First-principles data

compound; space group; system; method; remark; result
Mg₃Nb₂S₈; C2/m; -; DFT (PBEsol); -; calculated energy gap 1.60 eV
UNi2B2C; I4/mmm; -; PET-OMat-S (machine-learned potential); -; ΔE_f -0.42 eV per atom
Ti3MoCo2Cu2; P4mm; -; HSE06 hybrid DFT; -; "N(E) within ~0.2 eV of E_F 0.236 states/eV per atom; arithmetic mean of the Voigt and Reuss shear moduli 85.68 GPa; VRH-averaged elastic modulus E 221.9 GPa; second-order elastic constant C11 324.2 GPa; second-order elastic constant C12 91.34 GPa; second-order elastic constant C13 141.2 GPa"
Pt3Pd2In; Fddd; at 7.5 GPa; DFT (PBEsol); -; atomic volume 15.0 Å³/atom
Y3Pd2Al7; R-3m; -; DFT-LDA; doubtful: it includes the strain energy of another functional's geometry; ΔE_f -0.72 eV per atom
potassium cobalt trifluoride; P4/mmm; uniaxially strained by +0.75% along [001]; r2SCAN meta-GGA; -; mean transverse strain ε_trans -0.148 %
carbon monoxide; Pnma; under 0.5 GPa pressure; evGW0@PBEsol; -; "onset of the high-absorption region (α ≥ 10/μm) 11.53 eV; imaginary refractive index (589 nm) 0.000"
Mg₅HgSSe₅; R3; -; r2SCAN meta-GGA; -; calculated energy gap 2.34 eV
Mo₃RuIrPt; Amm2; -; PET-OMat-S (machine-learned potential); -; ΔE_f -0.13 eV per atom
GaAlNSb; P3m1; -; DFT (PBEsol); -; "reflectivity at 589 nm 25.07 %; n(589 nm) 2.163; imaginary refractive index (589 nm) 1.242; n(193 nm) 1.225; imaginary refractive index (193 nm) 2.393"
Sc₄PdPt₂Ga; R-3m; uniaxially strained by +0.75% along [0001]; SevenNet-0 (machine-learned potential); -; "ΔE vs. the undeformed cell 0.144 meV per atom; stress along the uniaxial loading direction (positive for tension) 0.338 GPa"
In₂CuGeO₅; P3m1; with the lattice vectors of Sc₂CuGeO₅; rev-vdW-DF2; doubtful: the cells may be in different spin or electronic states, so their differences needn't come from the stated change; N(E) within ~0.2 eV of E_F 0.430 states/eV per atom
Sc8AsP3Te4; R-3m; -; DFT (PBEsol); -; "N(E) within ~0.4 eV of E_F 0.417 states/eV per atom; arithmetic mean of the Voigt and Reuss shear moduli 54.63 GPa; VRH-averaged elastic modulus E 134.8 GPa; second-order elastic constant C11 153.7 GPa; second-order elastic constant C12 41.76 GPa; second-order elastic constant C13 56.95 GPa"
CdHgOTe; P-4; -0.75% biaxial strain in the (001) plane; DFT (PBEsol); -; "ΔE vs. the undeformed cell 0.282 meV per atom; average in-plane stress (tensile positive) -0.220 GPa"
Hg₈S₆TeSe; Pm; -; DFT (PBEsol); doubtful: two programs disagree under PBEsol; ΔE_f -0.16 eV per atom
HfTaSnS₆; P3m1; -; DFT-LDA; -; N(E) within ~0.2 eV of E_F 0.256 states/eV per atom
Cu₂ZrS₃; Cc; -; N12; doubtful: it includes the strain energy of another functional's geometry; ΔE_f -0.72 eV per atom
HP1-SiS2; P21/c; -3.6% uniaxial strain along [001], other dimensions held; r2SCAN+D3(BJ); -; m_e* 0.55 m_0
GaCoF6; R-3; at 2.5 GPa; DFT (PBEsol); -; net spin moment 0.50 Bohr magnetons per atom
Mo₃Pt₂NiSi₃; P3m1; -; DFT (PBEsol); -; lowest zone-centre optic mode frequency (negative when imaginary) 47.21 1/cm
Ti₂PtAl₃; P6₃/mmc; (0001) in-plane biaxial strain of +3%, no out-of-plane cell relaxation; DFT (PBEsol); -; "N(E) within ~0.4 eV of E_F 0.923 states/eV per atom; spin polarisation near the Fermi level -8.29 %; highest spin moment of any atom 0.431 μB; average in-plane stress (tensile positive) 8.143 GPa"
Mg₂RuH₆; Fm-3m; -; PET-OMat-S (machine-learned potential); -; atomic volume 8.1 Å³/atom
bromoform (CHBr₃); P6₃; under 1.5 GPa pressure; rVV10; -; lowest zone-centre optic mode frequency (negative when imaginary) 47.08 1/cm
anti-Ruddlesden–Popper Ca₄As₂O; I4/mmm; biaxially strained by -0.75% in the (100) plane; HSE06 hybrid DFT; -; calculated energy gap 1.94 eV
Sb4N6Se; Pnnm; -; DFT (PBEsol); doubtful: it relaxed to a cell whose proportions differ from the given one's by over 8%; m_e* 0.24 m_0
Sr₂LaNbO₆; C2/m; -; r2SCAN0; -; calculated E_g^dir 6.041 eV
PdNi₂B; Cmcm; -; SCAN; -; N(E) within ~0.2 eV of E_F 0.602 states/eV per atom
Pb8S5Se3; C2/m; C2/m order with 38% unlike pairs; PET-OMat-S (machine-learned potential); -; ΔE relative to the Cm ordered structure (42% unlike pairs) -0.832 meV per atom
Cd₂Hg₃S₂Te₃; Cm; -; PET-OMAD-S+D3(BJ) (machine-learned potential); -; ΔE_f -0.23 eV per atom
Sc₃InO₆; R3; with the lattice vectors of Sc₃VO₆; SCAN; -; calculated E_g^dir 4.898 eV
Cd5Hg2STe6; Cm; +1.2% biaxial strain in the (001) plane; Stillinger-Weber (force field); -; atomic volume 32.9 Å³/atom
HfGeO4; Cmmm; -3.6% biaxial strain in the (100) plane, other dimensions held; DFT (PBEsol); -; "onset of the high-absorption region (α ≥ 10/μm) 5.136 eV; reflectivity at 589 nm 13.69 %; n(589 nm) 2.175; imaginary refractive index (589 nm) 0.003; n(193 nm) 2.702; imaginary refractive index (193 nm) 0.817"